Relaxed structures from a DFT study of interstitial C near the interface of SiO2 on 4H-SiC(1-100)

They can include metastable forms and reference structures, such as a clean host or a free molecule. Learned potentials proposed many of the starting structures, and made any amorphous part.

A periodic cell (C81H4O69Si112, charge +1, net moment 1 μB), relaxed in r2SCAN:
266
Lattice="12.3112 0 0 0 10.0772 0 -0.1149 0.7693 25.09" pbc="T T T"
Si 7.626 5.158 0.201
Si 4.528 5.273 0.194
C 7.748 7.066 0.202
C 1.486 7.181 0.245
C 4.589 7.184 0.198
H 3.03 10.025 0.173
Si 10.747 5.149 0.335
Si 1.481 5.29 0.313
C 10.732 7.045 0.343
Si 6.094 2.682 1.133
Si 3.028 2.78 1.125
C 9.159 4.546 1.131
C 6.077 4.57 1.057
Si 6.155 7.771 1.075
Si 9.186 2.7 1.226
Si 12.294 2.654 1.154
C 12.297 4.542 1.166
C 3.033 4.673 1.191
Si 3.043 7.763 1.153
Si 9.208 7.765 1.194
Si 12.275 7.766 1.177
C 3.041 9.632 1.199
C 12.233 9.643 1.189
C 6.167 9.652 1.16
C 9.193 9.657 1.174
Si 1.496 0.199 2.042
Si 4.591 0.205 2.024
C 1.526 2.091 2.029
C 4.552 2.101 2.006
Si 7.665 0.193 2.09
Si 10.724 0.191 2.095
C 7.634 2.088 2.064
C 10.744 2.085 2.07
Si 6.112 5.216 2.881
Si 9.184 5.216 2.917
Si 12.282 5.205 2.945
C 3.049 7.139 2.93
C 6.149 7.116 2.863
C 9.208 7.113 2.941
C 12.281 7.106 2.936
Si 3.044 5.251 2.953
Si 1.513 2.711 3.816
Si 4.572 2.712 3.799
Si 7.653 2.709 3.828
Si 10.743 2.708 3.834
C 1.509 4.6 3.841
C 4.587 4.602 3.808
C 7.649 4.596 3.802
C 10.73 4.595 3.816
Si 7.665 7.74 3.815
Si 10.747 7.738 3.836
Si 1.508 7.752 3.827
Si 4.602 7.755 3.79
C 1.5 9.639 3.82
C 4.597 9.643 3.804
C 7.67 9.627 3.844
C 10.737 9.626 3.851
Si 3.048 0.189 4.699
Si 6.125 0.191 4.708
Si 9.205 0.187 4.734
Si 12.281 0.19 4.722
C 3.045 2.085 4.699
C 6.114 2.084 4.691
C 9.201 2.084 4.716
C 12.282 2.086 4.71
Si 1.506 5.231 5.616
Si 4.591 5.231 5.585
Si 7.662 5.231 5.587
Si 10.739 5.23 5.597
C 1.511 7.126 5.608
C 4.601 7.128 5.575
C 7.672 7.123 5.589
C 10.748 7.121 5.607
Si 3.044 2.711 6.472
Si 6.127 2.71 6.46
Si 9.211 2.711 6.491
Si 12.278 2.713 6.485
C 3.055 4.601 6.495
C 6.124 4.597 6.466
C 9.207 4.6 6.484
C 12.271 4.601 6.499
Si -0.029 7.748 6.503
Si 3.06 7.748 6.483
Si 9.211 7.75 6.491
Si 6.137 7.751 6.474
C -0.028 9.636 6.497
C 3.05 9.636 6.478
C 6.134 9.638 6.48
C 9.215 9.637 6.503
C 4.591 2.084 7.33
C 1.5 2.086 7.36
C 7.666 2.086 7.355
C 10.752 2.094 7.397
Si 1.51 10.268 7.375
Si 4.592 10.266 7.355
Si 7.674 10.27 7.372
Si 10.754 10.273 7.396
Si 6.128 5.232 8.235
C 6.151 7.124 8.243
Si 3.059 5.23 8.282
Si 9.213 5.236 8.264
Si 12.268 5.233 8.283
C -0.032 7.125 8.288
C 3.067 7.124 8.269
C 9.217 7.128 8.268
Si 1.493 2.705 9.129
Si 4.598 2.712 9.083
Si 7.668 2.716 9.124
C 7.661 4.603 9.103
Si 4.628 7.74 9.141
C 4.603 9.624 9.122
C 7.686 9.641 9.145
Si 10.758 2.721 9.186
C 1.496 4.595 9.152
C 4.615 4.601 9.17
C 10.733 4.612 9.213
Si 1.52 7.75 9.155
Si 7.681 7.756 9.151
Si 10.738 7.756 9.184
C 1.509 9.636 9.154
C 10.763 9.645 9.175
C 3.058 2.055 9.92
C 6.116 2.079 9.966
C 9.202 2.087 10.024
Si 3.067 10.235 10.01
Si 6.135 10.272 9.997
Si 9.223 10.281 10.045
C -0.008 2.105 10.111
Si -0.014 10.278 10.083
Si 7.656 5.246 10.849
Si 1.494 5.243 10.919
C 1.528 7.133 10.934
C 4.674 7.122 10.928
C 7.69 7.142 10.936
Si 4.656 5.229 10.983
Si 10.73 5.266 11.02
C 10.723 7.158 10.993
Si 3.046 2.709 11.617
Si 6.073 2.688 11.718
C 3.045 4.596 11.749
Si 9.221 2.695 11.793
C 9.13 4.571 11.782
Si 3.12 7.706 11.775
Si -0.019 7.771 11.813
Si 6.182 7.809 11.829
C 3.085 9.577 11.795
C 6.148 9.684 11.766
C 9.232 9.701 11.835
Si -0.005 2.764 11.928
C 6.217 4.561 11.869
C -0.034 4.657 11.93
Si 9.188 7.824 11.869
C -0.004 9.634 11.879
C 4.525 2.098 12.601
C 7.613 2.125 12.64
C 1.623 2.059 12.658
C 10.743 2.094 12.717
Si 1.581 10.232 12.689
Si 4.601 10.284 12.658
Si 7.661 10.336 12.674
Si 10.777 10.298 12.779
O 8.714 4.946 13.155
O 3.297 6.934 13.228
O -0.062 7.112 13.317
Si 7.169 4.46 13.534
Si 3.006 5.343 13.454
O 6.393 7.493 13.46
O 8.99 7.564 13.502
Si 0.097 5.513 13.615
H 10.672 2.482 13.743
O 7.327 2.841 13.889
O 2.133 2.53 13.959
Si 3.777 2.784 14.138
H 4.636 9.825 14.062
O 1.579 5.258 14.198
O 1.749 9.742 14.226
O 7.624 9.723 14.188
O 4.021 4.413 14.333
Si 7.67 8.092 14.318
O 10.857 9.822 14.345
O 11.403 5.079 14.8
O 6.692 5.127 14.895
O 4.217 2.088 15.505
O 2.865 7.763 15.704
Si 1.813 9.008 15.658
O 7.681 7.82 15.916
Si 11.249 9.431 15.866
O 0.288 8.53 15.965
Si 11.371 4.732 16.378
Si 6.166 5.153 16.419
O 11.011 3.159 16.54
O 5.123 6.397 16.51
O 10.014 8.698 16.58
O 11.564 0.663 16.743
Si 4.02 7.518 16.826
O 2.333 10.088 16.766
Si 4.245 2.838 16.939
O 5.553 3.764 16.98
O 3.024 3.885 17.128
O 0.502 4.971 17.119
O 10.181 5.571 17.07
O 4.676 9.003 17.138
Si 8.556 8.394 17.18
O 7.481 5.27 17.317
Si 11.75 2.057 17.466
O 0.987 2.463 17.683
Si 3.633 10.137 17.743
Si 1.58 3.967 17.828
O 7.854 9.746 17.849
O 4.221 1.56 17.951
Si 8.868 5.63 18.011
O 3.199 7.097 18.169
O 8.684 7.236 18.335
O 11.125 2.077 18.951
O 9.061 4.535 19.207
O 3.228 9.562 19.213
Si 8.196 10.423 19.297
O 1.822 4.374 19.373
Si 3.237 7.967 19.53
O 8.078 1.965 19.585
O 9.663 9.818 19.559
O 4.67 7.585 20.2
Si 8.722 3.361 20.288
O 1.963 7.598 20.409
O 11.597 8.093 20.41
C 6.711 9.634 20.492
Si 11.372 2.126 20.55
Si 10.649 9.367 20.768
O 5.937 10.473 20.84
Si 1.245 4.325 20.88
O 0.316 3.007 21.024
O 10.019 2.829 21.095
O 0.36 5.682 21.102
Si 0.542 7.293 21.101
O 11.541 10.681 21.096
O 6.882 6.534 21.228
Si 5.922 7.811 21.159
O 7.872 4.148 21.446
O 2.487 4.17 21.938
O 9.544 9.018 21.901
Si 7.832 5.596 22.187
O 9.218 6.462 22.321
O 0.603 7.872 22.594
O 5.404 8.13 22.626
Si 9.321 7.924 23.054
O 2.92 8.953 23.122
Si 2.763 4.513 23.495
O 7.341 5.433 23.726
Si 1.39 8.782 23.654
Si 4.438 8.885 23.667
O 0.756 10.296 23.681
O 5.01 10.421 23.71
O 7.651 0.897 23.849
O 4.11 5.426 23.765
O 10.491 0.879 23.881
O 1.471 5.422 23.903
O 7.944 8.238 23.893
H 10.684 5.5 24.013
O 10.604 8.164 24.019
Si 11.98 1.042 24.562
Si 6.174 1.096 24.551
Si 9.071 1.214 24.599
O 2.868 3.261 24.566
O 5.945 2.705 24.742
O -0.092 2.661 24.761
O 9.076 2.836 24.81

A periodic cell (C81H4O69Si112, charge +2), relaxed in HSE06:
266
Lattice="12.3112 0 0 0 10.0772 0 -0.1149 0.7693 25.09" pbc="T T T"
C 7.695 7.074 0.243
C 10.67 7.057 0.248
C 1.473 7.207 0.216
C 4.575 7.239 0.246
H 3.025 10.041 0.165
Si 7.648 5.159 0.269
Si 10.718 5.166 0.317
Si 1.458 5.329 0.303
Si 4.547 5.379 0.278
Si 6.096 2.682 1.139
Si 12.292 2.672 1.142
Si 3.054 2.817 1.106
C 6.06 4.581 1.053
C 12.284 4.563 1.136
C 3.038 4.71 1.138
Si 6.154 7.79 1.137
Si 12.232 7.784 1.113
Si 9.197 2.713 1.244
C 9.167 4.559 1.171
Si 3.009 7.797 1.17
Si 9.192 7.772 1.187
C 3.037 9.657 1.194
C 6.167 9.668 1.168
C 9.19 9.669 1.181
C 12.23 9.662 1.178
Si 1.492 0.219 2.037
Si 4.587 0.219 2.031
C 1.542 2.118 1.989
C 4.55 2.117 1.996
Si 7.67 0.206 2.102
Si 10.725 0.202 2.1
C 7.635 2.102 2.063
C 10.756 2.096 2.068
Si 6.106 5.232 2.91
Si 9.193 5.23 2.941
Si 12.272 5.222 2.928
Si 3.044 5.276 2.949
C 6.138 7.127 2.893
C 9.203 7.125 2.935
C 12.261 7.121 2.885
C 3.037 7.157 2.926
Si 1.519 2.722 3.8
Si 4.571 2.72 3.801
Si 7.656 2.717 3.833
Si 10.751 2.717 3.836
C 1.51 4.613 3.808
C 4.577 4.612 3.798
C 7.647 4.606 3.801
C 10.738 4.604 3.815
Si 10.745 7.748 3.826
Si 1.489 7.765 3.81
Si 4.592 7.769 3.804
Si 7.67 7.75 3.827
C 7.671 9.637 3.847
C 10.741 9.635 3.846
C 1.498 9.654 3.805
C 4.594 9.655 3.8
Si 3.045 0.196 4.697
Si 6.126 0.199 4.71
Si 9.211 0.194 4.735
Si 12.284 0.198 4.72
C -0.017 2.095 4.695
C 3.043 2.093 4.686
C 6.113 2.092 4.681
C 9.207 2.091 4.706
Si 1.51 5.237 5.604
Si 4.59 5.237 5.588
Si 7.667 5.236 5.593
Si 10.75 5.235 5.597
C 1.508 7.131 5.585
C 4.599 7.132 5.572
C 7.679 7.126 5.589
C 10.756 7.125 5.593
Si -0.021 2.714 6.479
Si 3.047 2.712 6.468
Si 6.13 2.711 6.458
Si 9.22 2.713 6.488
C -0.029 4.603 6.486
C 3.056 4.603 6.481
C 6.125 4.599 6.456
C 9.215 4.602 6.472
Si 3.058 7.749 6.476
Si -0.023 7.75 6.496
Si 6.141 7.753 6.471
Si 9.222 7.751 6.486
C -0.018 9.638 6.487
C 3.053 9.638 6.467
C 6.138 9.64 6.472
C 9.226 9.64 6.496
C 4.593 2.083 7.318
C 7.672 2.086 7.34
Si 4.595 10.264 7.35
C 1.508 2.083 7.352
C 10.764 2.093 7.382
Si 1.518 10.267 7.372
Si 7.682 10.27 7.362
Si 10.768 10.273 7.391
Si 6.135 5.227 8.23
C 6.159 7.119 8.232
Si -0.029 5.228 8.276
Si 3.067 5.225 8.276
Si 9.226 5.231 8.258
C -0.017 7.12 8.274
C 3.074 7.118 8.255
C 9.232 7.124 8.255
Si 1.508 2.696 9.127
Si 4.606 2.704 9.078
Si 7.678 2.71 9.112
C 1.51 4.586 9.142
C 7.672 4.596 9.086
Si 1.533 7.741 9.148
Si 4.636 7.731 9.131
Si 7.694 7.75 9.133
C 1.526 9.627 9.147
C 4.611 9.615 9.112
C 7.7 9.636 9.127
Si 10.774 2.714 9.177
C 4.623 4.593 9.158
C 10.748 4.605 9.199
Si 10.755 7.75 9.171
C 10.786 9.639 9.166
C 3.071 2.042 9.918
C 6.125 2.071 9.949
C 9.215 2.08 9.999
Si 3.08 10.223 10.011
Si 6.147 10.264 9.976
Si 9.241 10.276 10.022
C 0.009 2.094 10.103
Si 0.013 10.267 10.082
Si 7.672 5.232 10.836
Si 1.513 5.227 10.911
C 1.548 7.117 10.924
C 4.687 7.105 10.913
C 7.707 7.131 10.911
Si 4.672 5.212 10.974
Si 10.745 5.252 11.007
C 10.745 7.147 10.973
Si 3.064 2.685 11.623
Si 6.09 2.672 11.706
C 3.063 4.574 11.742
C 6.169 9.671 11.737
Si 9.236 2.685 11.769
C 9.147 4.564 11.771
Si 3.14 7.684 11.77
Si 0.001 7.753 11.8
Si 6.199 7.798 11.798
Si 9.208 7.817 11.831
C 3.108 9.557 11.798
C 9.257 9.692 11.805
Si 0.02 2.741 11.921
C 6.234 4.547 11.857
C -0.015 4.638 11.911
C 0.037 9.617 11.884
C 4.546 2.082 12.606
C 7.635 2.116 12.609
Si 4.632 10.268 12.643
Si 7.684 10.332 12.627
C 1.646 2.034 12.68
C 10.76 2.08 12.691
Si 1.625 10.202 12.732
Si 10.805 10.288 12.741
O 8.73 4.927 13.13
O 3.315 6.912 13.225
O -0.052 7.087 13.3
Si 3.026 5.318 13.446
O 6.411 7.481 13.428
Si 7.196 4.424 13.516
O 9.009 7.558 13.461
Si 0.119 5.491 13.588
H 10.682 2.46 13.718
O 7.355 2.81 13.858
O 2.152 2.521 13.959
H 4.692 9.803 14.044
O 7.645 9.723 14.143
Si 3.793 2.759 14.151
O 1.595 5.243 14.179
O 4.026 4.386 14.344
Si 7.689 8.097 14.254
O 1.875 9.709 14.285
O 10.916 9.806 14.305
O 11.434 5.043 14.782
O 6.728 5.054 14.903
O 4.211 2.046 15.527
Si 1.91 8.95 15.718
O 2.922 7.667 15.832
Si 11.333 9.432 15.81
O 7.721 7.846 15.857
O 0.359 8.528 15.968
Si 11.431 4.745 16.362
Si 6.241 5.043 16.435
O 10.1 8.705 16.535
O 11.024 3.193 16.608
O 5.19 6.271 16.567
O 11.616 0.69 16.662
Si 4.106 7.392 16.921
O 2.419 9.937 16.931
Si 4.321 2.719 16.986
O 5.647 3.64 17.011
O 0.595 4.945 17.051
O 10.275 5.637 17.059
Si 8.622 8.445 17.064
O 4.783 8.867 17.216
O 3.128 3.781 17.253
O 7.576 5.209 17.312
Si 11.795 2.048 17.442
O 1.02 2.451 17.687
O 7.994 9.901 17.658
Si 1.633 3.945 17.811
Si 3.747 9.962 17.872
O 4.33 1.409 17.996
Si 8.94 5.718 17.961
O 8.684 7.319 18.246
O 3.396 6.927 18.317
O 11.171 1.962 18.932
Si 8.389 0.624 18.986
O 9.18 4.742 19.25
O 8.21 2.188 19.331
O 1.773 4.42 19.351
O 3.478 9.309 19.375
O 9.598 9.889 19.579
Si 3.042 7.746 19.655
O 1.469 7.742 19.967
Si 8.824 3.511 20.222
C 6.839 10.203 20.158
Si 11.387 2.091 20.527
O 11.272 8.034 20.619
Si 1.183 4.344 20.836
O 5.955 10.035 20.804
O 3.743 6.913 20.902
Si 10.467 9.409 20.872
O 10.06 2.869 21.02
O 0.331 2.978 20.989
O 0.301 5.686 21.114
Si 0.36 7.314 21.051
O 11.449 10.668 21.151
O 7.897 4.105 21.407
O 6.078 5.797 21.648
O 2.447 4.196 21.886
O 9.272 9.163 21.932
Si 4.766 6.586 22.088
O 8.666 6.65 22.09
Si 7.564 5.453 22.248
O 0.717 7.897 22.503
O 5.244 7.982 22.691
Si 9.014 7.978 23.001
O 2.925 9.068 23.176
Si 2.704 4.574 23.418
O 4.066 5.688 23.453
Si 1.387 8.82 23.631
Si 4.433 8.932 23.718
O 0.717 10.307 23.657
O 5.107 10.406 23.656
O 7.447 5.291 23.848
O 7.677 0.943 23.855
O 10.49 0.884 23.895
O 1.459 5.472 23.879
O 10.375 8.052 23.905
O 7.725 8.281 23.95
H 10.595 5.487 23.996
O 3.012 3.408 24.503
Si 6.209 1.106 24.564
Si 11.974 1.067 24.564
Si 9.085 1.242 24.623
O -0.075 2.681 24.744
O 5.941 2.708 24.745
O 9.104 2.858 24.827

A periodic cell (C81H4O69Si112, charge +1, net moment 1 μB), relaxed in HSE06:
266
Lattice="12.3112 0 0 0 10.0772 0 -0.1149 0.7693 25.09" pbc="T T T"
Si 4.512 5.277 0.222
C 7.714 7.058 0.233
C 1.47 7.178 0.248
C 4.573 7.189 0.222
H 3.015 10.024 0.188
Si 7.618 5.147 0.259
Si 10.72 5.15 0.348
Si 1.465 5.288 0.33
C 10.697 7.045 0.316
Si 3.016 2.781 1.14
C 6.056 4.567 1.085
Si 6.14 7.764 1.109
Si 12.279 2.649 1.167
Si 6.08 2.679 1.159
C 9.149 4.542 1.166
C 12.275 4.539 1.169
C 3.017 4.673 1.204
Si 3.022 7.761 1.171
Si 9.19 7.756 1.204
Si 12.247 7.76 1.165
C 3.026 9.629 1.213
C 6.153 9.647 1.182
C 12.218 9.637 1.202
C 9.177 9.651 1.195
Si 9.176 2.695 1.252
Si 4.576 0.2 2.042
C 1.513 2.088 2.035
C 4.535 2.096 2.019
Si 1.481 0.195 2.054
Si 7.653 0.188 2.109
Si 10.711 0.185 2.111
C 7.621 2.083 2.079
C 10.734 2.078 2.083
Si 6.096 5.213 2.905
Si 9.175 5.212 2.942
C 3.034 7.135 2.941
C 6.133 7.111 2.886
C 12.262 7.102 2.927
Si 3.03 5.249 2.968
Si 12.266 5.201 2.951
C 9.195 7.108 2.951
Si 1.5 2.707 3.823
Si 4.559 2.708 3.811
Si 7.642 2.705 3.841
Si 10.733 2.703 3.845
C 1.494 4.596 3.845
C 4.571 4.598 3.82
C 7.636 4.593 3.815
C 10.721 4.59 3.827
Si 1.49 7.747 3.829
Si 7.655 7.735 3.827
Si 10.735 7.733 3.84
Si 4.587 7.751 3.804
C 1.486 9.635 3.826
C 4.583 9.639 3.814
C 7.658 9.623 3.857
C 10.726 9.62 3.86
Si 3.035 0.184 4.705
Si 6.114 0.187 4.716
Si 9.195 0.183 4.741
Si 12.27 0.186 4.728
C 3.031 2.08 4.703
C 6.101 2.08 4.695
C 9.191 2.079 4.721
C 12.273 2.082 4.714
Si 1.495 5.227 5.621
Si 4.58 5.228 5.594
Si 7.654 5.227 5.597
Si 10.733 5.226 5.604
C 1.499 7.121 5.607
C 4.59 7.123 5.582
C 7.664 7.118 5.596
C 10.741 7.116 5.609
Si 3.034 2.707 6.474
Si 6.117 2.706 6.462
Si 9.204 2.707 6.494
Si 12.271 2.708 6.487
C 3.044 4.597 6.496
C 6.114 4.593 6.468
C 9.2 4.596 6.485
C 12.263 4.597 6.501
Si 3.049 7.743 6.483
Si 6.128 7.747 6.475
Si 9.205 7.745 6.492
Si 12.274 7.744 6.503
C 3.04 9.632 6.478
C 6.125 9.633 6.481
C 9.209 9.633 6.505
C 12.276 9.632 6.497
C 4.581 2.08 7.325
C 1.491 2.081 7.357
C 7.658 2.082 7.35
C 10.746 2.09 7.394
Si 1.503 10.264 7.373
Si 4.583 10.262 7.352
Si 7.667 10.267 7.368
Si 10.749 10.269 7.394
Si 6.122 5.228 8.233
C 6.145 7.119 8.24
Si 3.052 5.226 8.282
Si 9.21 5.232 8.263
Si 12.262 5.229 8.282
C -0.036 7.121 8.284
C 3.061 7.119 8.267
C 9.214 7.124 8.265
Si 1.488 2.701 9.124
Si 4.592 2.708 9.076
Si 7.663 2.712 9.116
C 1.49 4.59 9.147
C 7.656 4.599 9.093
Si 1.515 7.746 9.148
Si 4.623 7.736 9.133
Si 7.677 7.753 9.142
C 1.506 9.632 9.149
C 4.597 9.619 9.115
C 7.682 9.638 9.136
Si 10.754 2.717 9.18
C 4.609 4.597 9.164
C 10.729 4.609 9.208
Si 10.736 7.752 9.176
C 10.762 9.642 9.17
C 3.054 2.049 9.909
C 6.11 2.076 9.953
C 9.197 2.085 10.008
Si 3.064 10.231 10.001
Si 6.131 10.27 9.981
Si 9.221 10.281 10.03
C -0.011 2.101 10.102
Si -0.013 10.274 10.075
Si 7.655 5.24 10.837
Si 1.491 5.239 10.911
C 1.527 7.128 10.925
C 4.675 7.118 10.916
C 7.689 7.14 10.923
Si 4.657 5.225 10.972
Si 10.725 5.262 11.011
C 10.723 7.156 10.981
Si 3.046 2.704 11.604
Si 6.074 2.684 11.704
C 3.045 4.59 11.733
C 6.148 9.684 11.746
Si 9.217 2.694 11.775
C 9.13 4.572 11.772
Si 3.121 7.7 11.759
Si -0.019 7.765 11.8
Si 6.183 7.811 11.811
Si 9.188 7.827 11.843
C 3.087 9.573 11.784
C 9.234 9.703 11.816
Si -0.003 2.759 11.915
C 6.217 4.558 11.855
C -0.036 4.654 11.92
C 0.004 9.63 11.872
C 1.625 2.063 12.65
C 4.524 2.098 12.589
C 7.614 2.131 12.619
Si 4.605 10.285 12.637
Si 7.662 10.345 12.64
C 10.743 2.094 12.695
Si 1.591 10.237 12.68
Si 10.782 10.301 12.751
O 8.714 4.941 13.129
O 3.3 6.925 13.207
O 12.242 7.104 13.303
Si 3.005 5.338 13.431
O 6.398 7.506 13.443
Si 7.177 4.447 13.511
O 8.992 7.571 13.474
Si 0.1 5.509 13.601
H 10.67 2.475 13.722
O 2.131 2.54 13.933
O 7.33 2.834 13.864
H 4.651 9.829 14.041
Si 3.771 2.787 14.123
O 1.583 5.263 14.179
O 7.628 9.738 14.156
O 1.794 9.777 14.229
O 4.015 4.412 14.32
Si 7.679 8.113 14.279
O 10.886 9.828 14.318
O 11.431 5.075 14.812
O 6.707 5.114 14.877
O 4.199 2.1 15.501
Si 1.87 9.019 15.645
O 2.925 7.778 15.669
Si 11.305 9.446 15.826
O 7.718 7.859 15.88
O 0.344 8.55 15.945
Si 11.414 4.746 16.39
Si 6.208 5.134 16.403
O 5.157 6.369 16.517
O 11.038 3.182 16.586
O 10.083 8.705 16.551
O 11.616 0.689 16.688
Si 4.065 7.506 16.794
O 2.395 10.047 16.805
Si 4.29 2.821 16.941
O 5.606 3.739 16.968
O 0.554 4.972 17.118
O 10.235 5.599 17.088
Si 8.61 8.445 17.114
O 4.747 8.972 17.12
O 3.089 3.872 17.2
O 7.528 5.278 17.293
Si 11.803 2.057 17.454
O 1.033 2.47 17.671
O 7.964 9.855 17.733
Si 3.717 10.095 17.746
Si 1.621 3.97 17.842
O 4.302 1.521 17.939
Si 8.901 5.689 17.989
O 3.215 7.089 18.119
O 8.697 7.297 18.28
O 11.203 2.01 18.947
O 9.074 4.654 19.239
O 3.376 9.495 19.233
Si 8.275 10.569 19.156
O 1.82 4.383 19.392
O 8.129 2.082 19.465
Si 3.091 7.914 19.491
O 9.655 9.884 19.575
O 1.661 7.716 20.142
Si 8.767 3.429 20.258
O 6.531 8.594 20.26
O 4.254 7.277 20.44
C 7.012 9.696 20.389
Si 11.403 2.109 20.546
O 11.404 8.053 20.532
Si 10.554 9.397 20.834
Si 1.244 4.327 20.896
O 10.059 2.861 21.031
O 0.343 2.989 21.031
O 0.35 5.678 21.113
Si 0.431 7.298 21.086
O 11.501 10.677 21.145
Si 5.57 7.453 21.277
O 6.538 6.216 21.373
O 7.904 4.094 21.468
O 9.402 9.086 21.931
O 2.484 4.188 21.957
Si 7.74 5.508 22.243
O 9.008 6.537 22.229
O 0.658 7.869 22.561
O 5.363 8.189 22.635
Si 9.194 7.945 23.052
O 2.908 8.994 23.151
Si 2.754 4.524 23.519
Si 1.377 8.784 23.663
Si 4.411 8.92 23.718
O 0.717 10.281 23.69
O 5.007 10.44 23.727
O 4.099 5.446 23.781
O 7.375 5.356 23.803
O 7.642 0.906 23.881
O 10.472 0.87 23.911
O 1.46 5.422 23.92
O 7.849 8.227 23.933
H 10.618 5.497 24.022
O 10.512 8.107 23.985
Si 11.961 1.038 24.584
Si 6.17 1.102 24.583
Si 9.058 1.217 24.632
O 2.867 3.272 24.578
O -0.106 2.653 24.775
O 5.934 2.707 24.768
O 9.072 2.836 24.836
